| Formula | Space group | Case | Theory | Remark | Result |
|---|---|---|---|---|---|
| AlCoBe4 | F-43m | neutral Co monovacancy, supercell of 48 atoms | BLYP | doubtful: the moment doesn't fit the electron count, so bands are partly filled on this k-mesh | net spin moment of the cell 0.554 μB; largest spin moment on one atom 0.078 μB |
| FeCaO2Cl | C2/m | - | DFT-HSE06 | not the ground state | theoretical widest gap near the Fermi level 2.837 eV; theoretical gap between filled and empty levels 2.837 eV; largest spin moment on one atom 4.176 μB |